First-principles data

r²SCAN predicts that TaPd6Au (space group P4/mmm) has a Fermi-level density of states of 0.46 per eV per atom.